Within r²SCAN, with a whole hole, Ti4Mn4Al (R-3) (element: Al, hole: whole) (remark: may be 1 to 2 eV off in a magnet with no gap) is found to have a first inflection of the Al K edge with a whole hole of 1558.4 eV, a first peak of the Al K edge with a whole hole of 1563.4 eV and a tallest peak of the Al K edge with a whole hole of 1567.9 eV.
NiZrN2 (Cmcm) was studied in r²SCAN (remark: the magnetic order is undecided), where its net moment equals 0.03 μB per atom.
ordered MoTe1.5Se0.5 (P3m1, #156) was studied in r²SCAN+rVV10, where its net moment equals 0.00 μB per atom.
Within r²SCAN+DMFT at 600 K with a fixed double counting, paramagnetic, Cu2Se3 (Fdd2, #43) is found to have a paramagnet's gap by DMFT of 0.0 eV, a mass enhancement by DMFT of 1.01, an electronic heat capacity coefficient γ by DMFT, per formula unit of 3.4 mJ/(mol K²), a largest instantaneous local moment along one axis by DMFT of 0.46 μB and a paramagnet's largest lasting local moment along one axis by DMFT of 0.02 μB.
Within r²SCAN, Fe4CoB3 (Fmm2, #42) is found to have a volume of 8.9 Å³ per atom.
ScAgC (P4/mmm, #123) was studied in r²SCAN, where its density equals 6.22 g/cm³, its energy above competing phases equals 247 meV/atom, its cohesive energy equals 4.99 eV/atom and its states at Fermi level equals 0.49 per eV per atom.
Within r²SCAN, YMn2AlZr2N6 (Cm, #8) is found to have a density of 5.36 g/cm³ and a cohesive energy of 5.89 eV/atom.
Within r²SCANh, TiP2S6 (Fdd2, #43) is found to have a calculated least direct gap of 2.33 eV, a density of 2.12 g/cm³ and an energy above competing phases of -46 meV/atom.
Within r²SCAN+rVV10, TlGaSe2 (I4/mcm, #140) is found to have a density of 6.94 g/cm³, an energy above competing phases of -81 meV/atom and a cohesive energy of 3.37 eV/atom. Measurements on it find a density of 6.72 g/cm³ (TlSe type, high-pressure form II, directly measured density).
Within r²SCAN, Mn2Nb5O4 (I4/mmm) is found to have a volume of 12.3 Å³ per atom.
Within r²SCAN, a CaFe2O4(11-20) slab (R-3m, #166) is found to have a surface energy of 0.88 J/m².
ZrNbWN5 (C2/m, #12) was studied in r²SCAN, where its density equals 6.78 g/cm³ and its cohesive energy equals 6.49 eV/atom.
Within r²SCAN, Ba3SrO3 (C2/m) is found to have a volume of 27.7 Å³ per atom.
Within HSE, LiMn2F9 (P321, #150) is found to have a net moment of 0.00 μB per atom.
Sr3SnO4 (I-43m, #217) was studied in r²SCAN, where its energy of formation equals -2.59 eV per atom.
Ta9W3Fe14 (R3m, #160) was studied in r²SCAN, where its energy of formation equals -0.07 eV per atom.
The (10-11) surface of GaSbPo2 (R-3m) was studied in r²SCAN+D4, where its surface energy equals 0.36 J/m².
YMnC2 (Cmcm, #63) was studied in r²SCAN, where its calculated band gap equals 0.00 eV.
Within PBEsol+DMFT at 600 K with a fixed double counting, paramagnetic, Hf2Mn2Fe2Si5 (Ibam, #72) (double counting: fixed, kelvin: 600) is found to have a paramagnet's gap by DMFT of 0.0 eV, a mass enhancement by DMFT of 1.80, an electronic heat capacity coefficient γ by DMFT, per formula unit of 36.5 mJ/(mol K²), a paramagnet's largest lasting local moment along one axis by DMFT of 0.87 μB and a largest instantaneous local moment along one axis by DMFT of 2.16 μB.
a Ti11CrAl6N6(11-23) slab (P31m, #157) was studied in r²SCAN, where its surface energy equals 2.15 J/m².
Within r²SCAN+rVV10, P12O25 (P2_1/m, #11) is found to have a shear modulus of 31 GPa and a Young's modulus of 76 GPa.
Li3MnC (P4/nmm) was studied in r²SCAN, where its net moment equals 0.40 μB per atom.
Within HSE, Nd2TiVO6 (P2_1/c, #14) is found to have a volume of 12.1 Å³ per atom.
GeSe2S (Cc, #9) was studied in HSE06 with spin-orbit coupling, where its excess of the least direct gap over the band gap by HSE06 with spin-orbit coupling equals 0.28 eV and its narrowing of HSE06's band gap by spin-orbit coupling equals 0.06 eV.